| Formula | Space group | Case | Method | Remark | Result |
|---|---|---|---|---|---|
| orthorhombic Ir₄Mg₂CdSi | Fmm2, orthorhombic | - | DFT-LDA | - | DOS within ~0.4 eV of E_F 0.447 states/eV per atom |
| NaBTiO4 | I-4 | (100) surface, 7.4 Å film | DFT (PBEsol) | - | γ_surf 1.80 J/m² |
| monoclinic InGa₂Al₂Sb₅ | Cm, monoclinic | (010)-oriented surface, 8.8 Å film | DFT (r2SCAN) | - | CBM depth below vacuum 3.93 eV |
| cubic MgCdGe | F4̄3m, cubic | - | DFT (PBEsol) | - | alloy formation enthalpy from the Fm3̄m parent compounds Mg₂Ge and Cd₂Ge -27.21 meV per atom |
| triclinic PbCdSeTe | P1, triclinic | neutral tellurium antisite on the cadmium site (site 2 of 3), 36-atom cell, from the pure elements | vdW-DF-C09 | doubtful: it includes the strain energy of another functional's geometry | formation energy E_f 1.28 eV |
| tetragonal Cu₅Al₄ | I4/mmm, tetragonal | (110)-oriented surface, 22.2 Å film | DFT (PBEsol) | doubtful | DOS within ~0.2 eV of E_F 0.328 states/eV per atom |
| monoclinic PtSnV₂Se₈ | C2/m, monoclinic | nanosheet, 1 layer | r2SCAN+D3(BJ) | - | magnetization M 0.17 Bohr magnetons per atom |
| orthorhombic VCoSi | Pnma, orthorhombic | (001)-oriented surface, 13.5 Å film | DFT (PBEsol) | - | γ_surf 3.33 J/m² |
| Pt2Cu3 | P42/m | (001) surface, 7.6 Å film | vdW-DF-C09 | - | vacuum work function 5.27 eV |
| Mg5IrPd4 | P4/mmm | - | hybrid DFT (HSE06) | doubtful: it includes the strain energy of another functional's geometry | formation enthalpy -0.79 eV atom⁻¹ |
| tetragonal Ni₃Cu₄ | I4/mmm, tetragonal | neutral nickel vacancy (next to 4 Cu and 8 Ni), 35-atom cell | BEEF-vdW | - | DOS within ~0.4 eV of E_F 0.927 states/eV per atom; highest spin magnetic moment among all atomic sites 0.425 μ_B |
| trigonal Ti₂SnPtS₈ | P3m1, trigonal | neutral titanium vacancy (site 2 of 2), 36-atom cell | PBEsol+DMFT | - | largest lasting magnetic moment of any d shell in the paramagnetic regime 0.063 μ_B; largest instantaneous d-shell moment m_inst 1.408 μ_B |